Computed values

According to PBEsol, tetragonal TiScSi [P4/nmm] has a density of states within about 0.4 eV of the Fermi level of 0.921 states/eV per atom.
At the r2SCAN level, Li4BaP2 [R-3m] shows a mean electron effective mass of 0.46 m_e.
At the r2SCAN+rVV10 level, tetragonal FeLa₃Ge [P4mm] (in the unit cell of La₃FeSn) shows a density of states within about 0.2 eV of the Fermi level of 0.493 states/eV per atom.
At the r2SCAN level, beta-Ti₄Bi₂O₁₁ (under uniaxial strain of +1% in the [010] direction, other dimensions fixed) shows an energy relative to the unstrained cell of 1.286 meV/atom and a uniaxial stress, positive in tension of 3.324 GPa.
At the rSCAN level, tetragonal Pt₂TaScCa [I-4m2] shows a density of states within about 0.2 eV of the Fermi level of 0.516 states/eV per atom.
At the PET-MAD-S 1.6 (machine-learned potential) level, orthorhombic Mo₅Ta₃ [Cmmm] (remark: without LO-TO splitting) shows a highest zone-center phonon frequency of 228 cm-1.
At the r2SCAN+rVV10 level, rhombohedral SnInTe [R-3m] shows a formation energy of -0.28 eV/atom.
At the r2SCAN level, Zn3Se2Te [P3m1] (remark: without LO-TO splitting) shows a highest zone-center phonon frequency of 227 cm-1.
At the r2SCAN level, rhombohedral MgBa₃C₄N₈ [R-3m] shows a hole mass (harmonic mean over directions) of 1.141 m_e.
At the PBEsol level, tetragonal AlGa₂InSb₄ [I-42m] shows a volume of 30.2 Å³/atom.
According to HISS+SOC, rhombohedral Sn₂Ni₃Au₂ [R-3m] has a density of states within about 0.2 eV of the Fermi level of 0.303 states/eV per atom.
At the PET-MAD-S 1.6 (machine-learned potential) level, trigonal AlScN₂ [P3m1] shows a volume of 12.4 Å³/atom.
At the PBEsol level, Rh2In2Sn [P-3m1] shows a formation energy of -0.43 eV/atom.
At the LDA level, rhombohedral CuCs₅As₂ [R-3m] shows a formation energy of -0.34 eV/atom.
According to PBEsol, rhombohedral AlGa₃Zn₂O₈ [R-3m] (remark: without LO-TO splitting) has a highest zone-center phonon frequency of 697 cm-1.
At the PET-OMAD-S (machine-learned potential) level, Ba2AgO2F [R-3m] shows a lowest optical phonon at the zone centre (negative if imaginary) of 44.14 cm⁻¹, a mean lattice thermal conductivity at 300 K of 1.091 W/(m K), a lattice thermal conductivity across the c axis at 300 K of 0.995 W/(m K), a lattice thermal conductivity along the c axis at 300 K of 1.284 W/(m K) and a mean lattice thermal conductivity at 300 K with a single isotope of each element of 1.093 W/(m K).